Computed values

Q: What does DFT-PBEsol give for C3NV2Zr2 (No. 166) (constrained to the Ti2V2C3N lattice)?
A: The bulk modulus is 473 GPa.

Q: What does PET-OMat-S (machine-learned potential) give for MnFe3PtCo (Pmm2)?
A: The bulk modulus is 25 GPa.

Q: What does DFT-PBEsol give for Hf6Ta (No. 139)?
A: The bulk modulus is 116 GPa.

Task: estimate the DFT-PBEsol result for BaO6ScSrTi (No. 216).
Answer: bulk modulus 154 GPa

Task: estimate the MACE-MPA-0 (machine-learned potential) result for I2O2Sr2Zn (No. 12).
Answer: bulk modulus 40 GPa

Q: What does DFT-PBEsol give for Sn4C2TeSe (P-6m2)?
A: The bulk modulus is 83 GPa.

Q: What does PET-OMAD-S (machine-learned potential) give for CuGeSe2 (R-3m)?
A: The bulk modulus is 80 GPa.

Q: What does DFT-r2SCAN give for CrMgRh2 (No. 123)?
A: The bulk modulus is 152 GPa.

Task: estimate the DFT-PBEsol result for Zn2HfSe4 (I-42m).
Answer: bulk modulus 34 GPa

Q: What does DFT-r2SCAN give for AuMn3V2 (No. 194) (constrained to the Nb2Mn3Au lattice)?
A: The bulk modulus is 150 GPa.

Task: estimate the DFT-PBEsol result for AlAsHRb (No. 186).
Answer: bulk modulus 36 GPa

Task: estimate the DFT-r2SCAN result for AlNi4ZnZr2 (No. 164).
Answer: bulk modulus 159 GPa

Task: estimate the DFT-PBEsol result for Al2N4SnZn (No. 6).
Answer: bulk modulus 172 GPa

Task: estimate the PET-OMat-S (machine-learned potential) result for Co2Nb3Si4W (No. 5).
Answer: bulk modulus 207 GPa

Task: estimate the DFT-PBEsol result for Ca4Ag4Bi3Sb (I4mm).
Answer: bulk modulus 49 GPa

Task: estimate the SevenNet-0 (machine-learned potential) result for silver aluminum oxide (AgAlO2) (No. 166) (constrained to the AgGaO2 lattice).
Answer: bulk modulus 106 GPa

Task: estimate the DFT-PBEsol result for ordered AgBr0.5I0.5 (No. 123).
Answer: bulk modulus 50 GPa

Task: estimate the SevenNet-l3i5 (machine-learned potential) result for LiRu3C (Pm-3m).
Answer: bulk modulus 253 GPa

Q: What does DFT-r2SCAN give for PdSb3Sc2 (No. 115)?
A: The bulk modulus is 83 GPa.

Q: What does PET-OMAD-S (machine-learned potential) give for Cl3CsNa2 (No. 164)?
A: The bulk modulus is 21 GPa.

Q: What does PET-OMAD-S (machine-learned potential) give for Al2In2Sb5Sc (No. 160)?
A: The bulk modulus is 46 GPa.

Q: What does EAM (force field) give for FeCo3Pd3 (R3m)?
A: The bulk modulus is 180 GPa.

Q: What does EAM (force field) give for Co2CuZr3 (No. 123)?
A: The bulk modulus is 126 GPa.

Task: estimate the DFT-r2SCAN result for AlCW2 (No. 194).
Answer: bulk modulus 225 GPa

Q: What does DFT-PBEsol give for BiIn2LuTe4 (No. 10) (constrained to the LaIn2BiTe4 lattice) (remark: doubtful: differences from other cells or methods may come from unequal k-meshes, smearings or other settings)?
A: The bulk modulus is 28 GPa.

Q: What does PET-OMat-S (machine-learned potential) give for NbRu7 (Fm-3m)?
A: The bulk modulus is 275 GPa.

Task: estimate the rev-vdW-DF2 result for InPS (No. 12).
Answer: bulk modulus 21 GPa

Task: estimate the DFT-PBEsol result for Al4Co5Ge (No. 123).
Answer: bulk modulus 192 GPa

Task: estimate the DFT-r2SCAN result for CdHgMgTe3 (No. 20).
Answer: bulk modulus 39 GPa

Task: estimate the PET-MAD-S 1.6 (machine-learned potential) result for Pb11SiSn2 (No. 160).
Answer: bulk modulus 34 GPa

Task: estimate the PET-MAD-S 1.6+D3(BJ) (machine-learned potential) result for CsCuSe (No. 63).
Answer: bulk modulus 16 GPa

Task: estimate the MACE-MPA-0+D3(BJ) (machine-learned potential) result for AsCd4ISe2 (No. 39).
Answer: bulk modulus 38 GPa